{"formula": "Ge₂Ni₃Pd₃Si", "sg": "P6̄2m", "xc": "MACE-MPA-0 (machine-learned potential)", "lowest zone-center optical phonon frequency (negative if imaginary) [cm-1]": 95.10}
{"formula": "Ga3Al3TeSe2S3", "sg": "P31m", "xc": "HSE06+D3(BJ)", "lowest zone-center optical phonon frequency (negative if imaginary) [cm-1]": 66.32}
{"formula": "L12 Rh₃Ta", "sg": "Pm3̄m", "case": "+4.5% shear deformation between [110] and [001]", "xc": "PET-OMat-S (machine-learned potential)", "E(ε) − E(0) [meV per atom]": 17.67, "tangential stress [GPa]": 8.519}
{"formula": "MgPtSc", "sg": "Cmcm", "case": "biaxial ε∥ = -3%, (001) plane", "xc": "PET-OMat-S (machine-learned potential)", "E(ε) − E(0) [meV per atom]": 18.32, "avg. in-plane stress (+ = tension) [GPa]": -5.202}
{"formula": "InMg₂SnSr", "sg": "I4mm", "xc": "SCAN", "V/N [Å³/atom]": 27.5}
{"formula": "Ga4AlN5", "sg": "I-4m2", "xc": "optB88-vdW", "V/N [Å³/atom]": 11.6}
{"formula": "AgCaClSe", "sg": "R3̄m", "xc": "HSE06+D3", "V/N [Å³/atom]": 24.7}
{"formula": "Al₇Ni", "sg": "Fm3̄m", "xc": "PET-OMat-S (machine-learned potential)", "V/N [Å³/atom]": 15.2}
{"formula": "Al₃RhTi₂", "sg": "P3m1", "xc": "PET-OMat-S (machine-learned potential)", "elastic stiffness coefficient c44 [GPa]": 18.74, "Poisson's ratio νH in the Hill approximation": 0.423, "vL (polycrystal) [km s⁻¹]": 5.295, "transverse wave speed cT in a polycrystalline solid [km s⁻¹]": 1.929, "Debye temperature from elastic constants [K]": 258.2}
{"formula": "MgYAlSn2", "sg": "P3m1", "case": "on the lattice of MgYAlGe2", "xc": "WC", "calculated energy band gap [eV]": 0.00}
{"formula": "CdZn5Se6", "sg": "R3m", "xc": "PET-OMat-S+D3(BJ) (machine-learned potential)", "V/N [Å³/atom]": 23.6}
{"formula": "Pb₃SSe₃Sn", "sg": "Cm", "xc": "GGA-PBEsol", "shear modulus (VRH average) [GPa]": 29.90, "isotropic Young's modulus in the Voigt–Reuss–Hill (VRH) scheme [GPa]": 75.85, "ω_max(Γ) of the simulation cell [cm-1]": 175.0, "energy of mixing ΔE_mix (reference states: Pb₃SnS₄ and Pb₃SnSe₄, both in space group C2/m) [meV per atom]": 3.948, "Poisson's ratio νH in the Hill approximation": 0.268, "vL (polycrystal) [km s⁻¹]": 3.498}
{"formula": "ordered MgSe₀.₅Te₀.₅", "sg": "I4̄2d", "xc": "GGA-PBEsol", "K0 [GPa]": 42}
{"formula": "ZrWN", "sg": "Imma", "xc": "HSE", "V/N [Å³/atom]": 13.4}
{"formula": "Ca₃InO", "sg": "Pm3̄m", "xc": "DFT-LDA", "V/N [Å³/atom]": 21.4}
{"formula": "delafossite CoO₂Pd", "case": "uniaxial [0001] strain of +1.5%", "xc": "PET-OMat-S (machine-learned potential)", "V/N [Å³/atom]": 10.6}